We ran DFT-PBEsol on a Hf-on-In substitution (site 1 of 2) in InAlSb2 (Cm, #8) (12.5% Hf-doped) (remark: doubtful: the moment doesn't fit the electron count, so bands are partly filled on this k-mesh) and found that its total magnetization of the cell is 0.889 Bohr magnetons and its maximum local spin moment is 0.371 Bohr magnetons. We ran DFT-PBEsol on a (100) surface slab of LaFeSi (~8 Å thick, indexed on the ordered crystal's axes) and found that its work function φ is 3.27 eV.